DFT results

rhombohedral YMg2Ni9 (R-3m) by r2SCAN → average QTAIM atomic volume of Y 13.8 Å³, average QTAIM atomic volume of Mg 5.7 Å³, average QTAIM atomic volume of Ni 14.5 Å³
cubic Ti6Au2ON (Fm-3m) by r2SCAN → μ_Ti 0.31 μB, μ_Au 0.03 μB, μ_N -0.04 μB
tetragonal EuAgSeF (P4/nmm) by r2SCAN → C11 108 GPa, C12 40.8 GPa, C13 46.8 GPa, C33 77.6 GPa, C44 29.9 GPa, C66 29.7 GPa
tetragonal ScHfCu (P4/nmm) by r2SCAN → net spin moment 0.27 μB/atom
monoclinic CsZn4(BO3)3 (P2/c) by HSE06 → theoretical energy gap 4.83 eV
triclinic C2H6N10 (P-1) by r2SCAN+rVV10 → average QTAIM atomic volume of C 6.2 Å³, average QTAIM atomic volume of H 3.4 Å³, average QTAIM atomic volume of N 13.3 Å³
tetragonal BaPa4O10 (I4/mmm) by r2SCAN → unscreened plasma frequency 1.19 eV, √⟨v_F²⟩ 1.63 ×10⁵ m/s, ρ·λ 60.0 ×10⁻¹⁶ Ω m², ω_p,min 0.34 eV, ħω_p (max) 1.44 eV, ρλ product along the best axis 41.4 ×10⁻¹⁶ Ω m²
monoclinic Li3ErSc2Se6 (C2/m) by r2SCAN → minimum scandium–selenium bond distance d_min 2.72 Å, minimum lithium–selenium bond distance d_min 2.74 Å, minimum erbium–selenium bond distance d_min 2.80 Å